| Formula | Space group | System | Functional | Energy relative to the unstrained cell [meV/atom] | Mean in-plane stress, positive in tension [GPa] |
|---|---|---|---|---|---|
| HgCd3Se2Te2 | R3m | -2% biaxial strain in the (10-10) plane | SOGGA | 5.267 | -1.284 |